[transition-state theory on rev-vdW-DF2//r2SCAN+rVV10] bare W(110), reaction MoF6 → MoF5* + F* at a full inhibitor layer of acetylacetone (enol) (bound by Hacac → C5H7O2* + ½ H2; 2.7 per nm²), 1.48 nm² cell, gas at 10 Pa (remark: not checked against measurements; each molecule is taken to wait as the bound ion; from a constrained structure, not a true saddle; the adsorbed precursor is ionized, so this holds only at about one per cell; the inhibitors move aside, over an unknown barrier; the product can fall back, so it assumes a further step that takes 1 s; the rate leaves out the wait in a deeper state, so may be far too fast; the top may be a constrained point on the way into the layer; with estimated vibrations): common logarithm of the net per-site reaction rate in s⁻¹ at 250 °C, competition from other reactions ignored = 1.6, common logarithm of the net per-site reaction rate in s⁻¹ at 400 °C, competition from other reactions ignored = 0.0, common logarithm of the net per-site reaction rate in s⁻¹ at 550 °C, competition from other reactions ignored = -2.3